DFT results

crystal  system  method  remark  initial-state O 1s binding-energy shift (relative to its element's mean in the defect-free film) [eV]  initial-state O 1s binding-energy shift (relative to the same atom without the defect) [eV]
amorphous InGaZnO4 (cooled at 3 K/ps)  O atom (bonded to 1 In and 3 Zn; 3.22 Å from the defect) at interstitial H (charge -1; as H on metal; nearest metals Zn at 1.8 Å, In at 2.0 Å, Zn at 2.1 Å, Ga at 3.1 Å and Ga at 3.4 Å)  r2SCAN  not checked against measurements; a learned potential made the glass; usually not the lowest form at this charge; includes a lasting rearrangement of the glass; without the cell's charged background, about 0.2 eV higher per unit of positive charge; with the core hole its sign may differ  0.34  -0.03